First-principles data

PET-OMat-S (machine-learned potential) gives Mn incorporated on the Ta sublattice (Mn_Ta) in Ta2Ni9Al intermetallic (P4/mmm) (1 in every 8 substituted) a substitution energy of 0.12 eV.
r2SCAN+D3(BJ) predicts that F substituting for Cl (site 2 of 3) in La2H2Cl3I (P3m1) (1 in 12) has a substitution energy of -1.60 eV.
HSE06 hybrid DFT gives Hf incorporated on the Zr sublattice (Hf_Zr) in ScZrRuFe intermetallic (F-43m) (1 in every 8 substituted) a substitution energy of -0.15 eV.
HSE06 hybrid DFT predicts that Mg substituting for Zn in Sr2ZnSi2O7 (P-421m) (1 in 4) has a substitution energy of -2.56 eV.
SevenNet-0 (machine-learned potential) gives Eu incorporated on the Y sublattice (Eu_Y) in barium yttrium fluoride (BaYF5) (C2/c) (1 in every 4 substituted) a substitution energy of 2.38 eV.
optB88-vdW predicts that As substituting for Te (site 1 of 2) in Pt4SSe5Te2 (P3m1) (1 in 6) (remark: doubtful: it includes the strain energy of another functional's geometry) has a substitution energy of 0.00 eV.
HSE06 hybrid DFT gives Bi incorporated on the Te sublattice (Bi_Te) (site 2 of 4) in BaCu6SeTe6 (P2) (1 in every 12 substituted) (remark: doubtful: it includes the strain energy of another functional's geometry) a substitution energy of 1.25 eV.
optB88-vdW gives Sb incorporated on the Si sublattice (Sb_Si) in dimagnesium silicide (Fm-3m) (1 in every 16 substituted) (remark: doubtful: it includes the strain energy of another functional's geometry) a substitution energy of -0.32 eV.
HSE06 hybrid DFT gives Pb incorporated on the Sn sublattice (Pb_Sn) in Sc4Ru2GaSn intermetallic (R-3m) (1 in every 4 substituted) a substitution energy of 0.76 eV.
r2SCAN meta-GGA gives P incorporated on the Se sublattice (P_Se) in Cd3ZnS2Se2 (Cmm2) (1 in every 8 substituted) a substitution energy of 2.36 eV.
HSE06 hybrid DFT predicts that Ga incorporated on the Al sublattice (Ga_Al) in MoSi2-type Au2Al (I4/mmm) (1 in every 16 substituted) has a substitution energy of 0.75 eV.
DFT (PBEsol) predicts that Zn incorporated on the Cu sublattice (Zn_Cu) in potassium copper niobium sulfide (K2CuNbS4) (Fddd) (1 in every 4 substituted) has a substitution energy of 0.97 eV.
rVV10 gives S incorporated on the Te sublattice (S_Te) (site 4 of 4) in Sn4AsTe7 (P-3m1) (1 in every 21 substituted) a substitution energy of -0.04 eV.
mBEEF predicts that Br incorporated on the O sublattice (Br_O) in pyrite-type iridium(IV) oxide (1 in every 16 substituted) (remark: doubtful: it includes the strain energy of another functional's geometry) has a substitution energy of 5.12 eV.
SevenNet-l3i5 (machine-learned potential) gives Cd incorporated on the Ta sublattice (Cd_Ta) (site 3 of 3) in 4H(a)-tantalum(IV) selenide (1 in every 12 substituted) (remark: doubtful: it includes the strain energy of another functional's geometry) a substitution energy of 2.10 eV.
r2SCAN meta-GGA predicts that Sb incorporated on the As sublattice (Sb_As) (site 3 of 3) in Al7P2As5 (Imm2) (1 in every 10 substituted) has a substitution energy of 1.01 eV.
BEEF-vdW gives Zr incorporated on the Y sublattice (Zr_Y) (6-fold site) in yttrium ruthenium oxide (Y3RuO7) (C222_1) (1 in every 12 substituted) (remark: not the ground state; doubtful: it includes the strain energy of another functional's geometry) a substitution energy of 0.20 eV.
BEEF-vdW predicts that Ni incorporated on the Cu sublattice (Ni_Cu) in uranium copper arsenide (UCuAs2) (P4/nmm) (1 in every 8 substituted) (remark: doubtful: it includes the strain energy of another functional's geometry) has a substitution energy of -0.58 eV.
HSE06 hybrid DFT predicts that Bi incorporated on the Sb sublattice (Bi_Sb) in barium lanthanum antimonide (BaLaSb) (I4/mmm) (1 in every 10 substituted) has a substitution energy of 0.36 eV.
HSE06 hybrid DFT gives Na incorporated on the Pd sublattice (Na_Pd) in delafossite PdCoO2 (R-3m) (1 in every 7 substituted) a substitution energy of -0.35 eV.
HSE06 hybrid DFT gives Li substituting for Cu in Sc5Fe2Cu (Fmmm) (1 in 4) a substitution energy of 0.47 eV.
r2SCAN meta-GGA gives Ag incorporated on the Bi sublattice (Ag_Bi) in Ga2SnBi2 intermetallic (I4/mmm) (1 in every 10 substituted) (remark: doubtful: it includes the strain energy of another functional's geometry) a substitution energy of 0.06 eV.
HSE06 hybrid DFT predicts that As incorporated on the Si sublattice (As_Si) in magnesium yttrium platinum silicide (Mg3Y3PtSi2) (P31m) (1 in every 12 substituted) has a substitution energy of -1.43 eV.
r2SCAN meta-GGA predicts that Li incorporated on the Mg sublattice (Li_Mg) in Mg2Hf2Ti intermetallic (I4/mmm) (1 in every 10 substituted) has a substitution energy of 0.27 eV.